amorphous InGaZnO4 of low density (5.24 g/cm³), O atom (bonded to 3 Ga at 1.85 to 1.91 Å), defect-free, quenched sample 7; LAK on r²SCAN geometries (remark: such values missed their lab check; a learned potential made the glass); C_Q(¹⁷O): 5.95 MHz
In-Ga-Zn oxide (amorphous, 1:3:2 metal atomic ratio), O atom (bonded to 1 In and 2 Ga; 2.09 Å from the defect) at an O vacancy (charge +2; the missing O was bonded to 2 In and 1 Zn; nearest metals In at 2.2 Å, In at 2.5 Å, Zn at 2.7 Å, Ga at 3.4 Å and Ga at 3.5 Å); HSE06 on r²SCAN geometries (remark: such values missed their lab check; a learned potential made the glass; includes a lasting rearrangement of the glass); C_Q(¹⁷O): 5.12 MHz